{"formula": "Langmuir–Hinshelwood reaction between HfBr2* and H* giving HfBr* and HBr* on Si-terminated HfSi(210) (axis convention b < c < a)", "xc": "RPBE//rev-vdW-DF2", "remark": "the saddle is mainly another motion than the bond's breaking", "activation barrier from the separately adsorbed reactants [eV]": 2.42}
{"formula": "amorphous InGaO_x (In/Ga = 2/1)", "case": "O atom (bonded to 3 In and 1 Ga; 2.44 Å from the defect) at interstitial H (charge -1; as H on metal; nearest metals In at 1.9 Å, In at 1.9 Å, Ga at 2.6 Å, In at 3.2 Å and Ga at 3.3 Å)", "xc": "r²SCAN", "remark": "not checked against measurements; a learned potential made the glass; usually not the lowest form at this charge; includes a lasting rearrangement of the glass; without the cell's charged background, about 0.2 eV higher per unit of positive charge; with the core hole its sign may differ", "initial-state O 1s binding-energy shift (relative to its element's mean in the defect-free film) [eV]": -0.42, "initial-state O 1s binding-energy shift (relative to the same atom without the defect) [eV]": -0.14}
{"formula": "a 6-atom Mo cluster on monolayer 1T-SnS2", "case": "lowest form found, unreacted with the surface", "xc": "rev-vdW-DF2", "remark": "the same calculation in r2SCAN+rVV10 missed its lab check; rests on an intact structure that is metastable against reacting with the surface; the program warned about an electronic state; a cluster reacted with the surface in this method; the flat form isn't level", "binding energy per atom against isolated adatoms (positive if bound) [eV]": -0.58}
{"formula": "O-vacancy defect near the interface of an amorphous ZrO2 film on amorphous SiO2", "case": "distance from interface 1 into the amorphous ZrO2: 0.3 Å", "xc": "HISS", "remark": "one site in one model; shallow levels aren't counted; a lower structure may be missing", "stable charge with the Fermi level at the VBM of amorphous ZrO2 [e]": 2, "stable charge with the Fermi level at the CBM of amorphous ZrO2 [e]": -2}